First-principles data

hexagonal yttrium silver silicide (YAgSi) (#194) was studied in DFT-PBEsol, where its lowest zone-centre optic mode frequency (negative when imaginary) equals -109.9 cm^-1.
monoclinic C12H6Se6 (#15) (P = 8 GPa) was studied in rVV10, where its lowest zone-centre optic mode frequency (negative when imaginary) equals 52.41 cm^-1.
Within DFT-PBEsol, tetragonal intermetallic CoCu3Al (#107) is found to have a lowest zone-centre optic mode frequency (negative when imaginary) of 149.9 cm^-1.
Within DFT (r2SCAN), Mg3CdZnSeTe4 (Cm) is found to have a lowest zone-centre optic mode frequency (negative when imaginary) of 33.94 cm^-1, a ⟨ε∞⟩ of 5.775 and a static refractive index n(0) averaged over directions of 2.403.
Al3N2As (I-4m2) (+1.5% biaxial strain in the (001) plane) was studied in DFT-PBEsol, where its lowest zone-centre optic mode frequency (negative when imaginary) equals 134.5 cm^-1.
Within hybrid DFT (HSE06), hexagonal potassium copper hydride (KCuH3) (#194) is found to have a lowest zone-centre optic mode frequency (negative when imaginary) of 75.37 cm^-1.
Within MACE-MPA-0 (machine-learned potential), orthorhombic intermetallic SrFeAl2 (#63) (remark: not the ground state) is found to have a lowest zone-centre optic mode frequency (negative when imaginary) of 83.21 cm^-1.
Within DFT (r2SCAN), tetragonal niobium cobalt germanide (NbCo4Ge3) (#139) (remark: doubtful: it relaxed to a cell whose proportions differ from the given one's by over 8%) is found to have a lowest zone-centre optic mode frequency (negative when imaginary) of 121.5 cm^-1.